r²SCAN run on rhombohedral Nb4VC5 (space group R-3m) finished: DOS within ~0.2 eV of EF = 0.419 states/eV per atom